Simulation summary

We ran optB88-vdW on a neutral Se vacancy (3-fold site) in laitakarite (Bi4Se3) (R-3m) (under +0.8% of biaxial strain in the (0001) plane, 28-atom cell, Bi-rich) (remark: doubtful: it includes the strain energy of another functional's geometry) and found that its energy of formation is 1.10 eV.
When NbCu (P6$_{3}$/mmc, #194) is calculated with PBE (remark: doubtful: it includes the strain energy of another functional's geometry), the formation enthalpy is 0.60 eV/atom.
We ran PBEsol on the (11$\bar{2}$0) face of NbMoN$_{2}$ (P6$_{3}$/mmc, #194) (7.2 Å thin film) and found that its work function is 3.67 eV.
When the (10$\bar{1}$1) face of Cu$_{4}$Al (R$\bar{3}$m, #166) (9.0 Å thin film) is calculated with EAM (force field), the E$_{surf}$ is 1.35 J/m2.
We ran PBEsol on Ge$_{\mathrm{P}}$ in Na$_{4}$HgP$_{2}$ (R$\bar{3}$m, #166) (sublattice concentration 1/8) and found that its ΔE$_{sub}$ is 1.49 eV.
When GeSb2Te4 (layered tetradymite-like, R-3m) is measured, the formation enthalpy is -79.14 kJ/mol (298 K, silver-saturated, extrapolated from 455-505 K, EMF of galvanic cells). We ran LDA on GeSb2Te4 (R3m) (remark: doubtful: it includes the strain energy of another functional's geometry) and found that its formation enthalpy is -0.10 eV/atom.
When an atomically thin sheet of Mo$_{5}$Se$_{7}$Te$_{3}$ (Cm, #8) (layer count 2) is calculated with PBE+D3(BJ) (remark: doubtful), the conduction band minimum below the vacuum level is 4.48 eV.
We ran HSE06@PBE on the (1 0 0) face of CsO$_{3}$Cl (Pmn2$_{1}$, #31) (6.6 Å thin film) and found that its conduction band minimum below the vacuum level is 0.87 eV.
We ran PET-OMat-S (machine-learned potential) on the (1 1 1) face of Cu3Au-type ZnPt$_{3}$ (9.1 Å thin film) and found that its E$_{surf}$ is 1.34 J/m2.
We ran PBE on Mo$_{\mathrm{W}}$ in α-W (sublattice concentration 1/32) and found that its mean density of states in a window of roughly ±0.4 eV centred on E$_{F}$ is 0.474 states/eV per atom.
When LaIn2Ga4 (Cmm2) is calculated with r2SCAN (remark: doubtful), the mean density of states in a window of roughly ±0.4 eV centred on E$_{F}$ is 0.203 states/eV per atom.
When BaSiN$_{2}$ (Cmce, #64) is calculated with PBEsol, the formation enthalpy is -1.29 eV/atom.
We ran PBEsol on V$_{\mathrm{Pt}}^{0}$ in CuPt-type PtAg (32-atom simulation cell, Pt-rich chemical potentials) (remark: doubtful) and found that its energy of formation is 1.82 eV.
We ran r2SCAN on the (11$\bar{2}$0) face of SnSi$_{3}$C$_{2}$Ge$_{2}$ (P3m1, #156) (9.1 Å thin film) and found that its E$_{surf}$ is 0.88 J/m2.
When a neutral O interstitial in CoZnO2 (P-4m2) (32-atom cell) is calculated with r2SCAN, the mean density of states in a window of roughly ±0.4 eV centred on E$_{F}$ is 0.209 states/eV per atom, the total spin magnetic moment of the cell is 0.000 Bohr magnetons and the largest atomic spin magnetic moment is 2.313 Bohr magnetons.
We ran PBE on the (0 1 0) face of Mg$_{2}$CdZnO$_{4}$ (Amm2, #38) (8.0 Å thin film) and found that its valence band maximum below the vacuum level is 4.80 eV.
We ran PET-MAD-S 1.6 (machine-learned potential) on Au$_{2}$Cu$_{2}$InSn (I4mm, #107) and found that its formation enthalpy is -0.09 eV/atom.
We ran PBEsol on vanadium on the Rh site in RhIrO$_{4}$ (Cmmm, #65) (sublattice concentration 1/4) and found that its lattice constant a is 6.325 Å, its lattice parameter b is 6.358 Å, its cell length c is 3.097 Å, its average of the 6 shortest interatomic distances from the doping site is 1.912 Å and its relative change in mean atomic volume is -0.644 %.
When the (11$\bar{2}$0) face of Co$_{2}$PBr (P$\bar{6}$m2, #187) (9.8 Å thin film) is calculated with PET-OMat-S (machine-learned potential), the E$_{surf}$ is 0.60 J/m2.
When a sheet of InGaS2 (R3m) (1 layer) is calculated with vdW-DF, the cleaving energy is 0.25 J/m2.
When V$_{\mathrm{Si}}^{0}$ (next to 1 Mo, 5 Si, 3 Ta and 1 W) in TaWMoSi$_{6}$ (Fmm2, #42) (27-atom supercell) is calculated with r2SCAN (remark: doubtful: the average over energy may be far from the value at the Fermi level itself, and can even change the other way), the mean density of states in a window of roughly ±0.4 eV centred on E$_{F}$ is 0.340 states/eV per atom.
When the (1 0 0) face of In$_{2}$Al$_{3}$P$_{5}$ (Imm2, #44) (4.0 Å thin film) is calculated with PBE, the calculated direct gap E$_{g}$,dir is 2.079 eV.
When the (1 1 0) face of Pd$_{2}$BC$_{2}$ (I4/mmm, #139) (8.2 Å thin film) is calculated with PBE, the E$_{surf}$ is 0.85 J/m2.
When BaSrTiO$_{4}$ (I4mm, #107) is calculated with rigid-ion Morse (force field), the G$_{H}$ is 49.35 GPa, the Hill-averaged Young's modulus is 128.3 GPa, the stiffness matrix element C11 is 163.8 GPa, the stiffness matrix element C12 is 76.08 GPa, the stiffness matrix element C13 is 75.05 GPa and the stiffness matrix element C33 is 181.5 GPa.